crystal  symmetry  functional  heat of formation [eV per atom]
Ba2 Mo1 O6 Sr1  Fm3̄m, cubic  HSE06  -2.62